inverse perovskite Lu$_{3}$InN
functional: PBE
density: 10.59 g/cm³
mean distance to the nearest neighbour: 2.534 Å
lattice constant a: 4.681 Å
mean distance from the Lu site to its 2 nearest neighbours: 2.340 Å
experimental value: a = 4.672 Å (cubic)

MgZnCr$_{2}$O$_{8}$ [P2, no. 3]
functional: PBE
density: 4.293 g/cm³
mean distance to the nearest neighbour: 1.768 Å
lattice constant a: 4.632 Å
lattice constant b: 5.678 Å
lattice constant c: 4.731 Å
β of the conventional cell: 90.68 °

ordered Sr$_{0.5}$Ba$_{0.5}$F$_{2}$ [P4/mmm, no. 123]
functional: PBEsol
density: 4.709 g/cm³
mean distance to the nearest neighbour: 2.549 Å
lattice constant a: 4.203 Å
lattice constant c: 6.007 Å
mean distance from the Ba site to its 8 nearest neighbours: 2.637 Å

CoMg [P$\bar{6}$m2, no. 187]
functional: PBEsol
density: 4.981 g/cm³
mean distance to the nearest neighbour: 2.653 Å
lattice constant a: 2.744 Å
lattice constant c: 4.257 Å
mean distance from the Mg site to its 12 nearest neighbours: 2.698 Å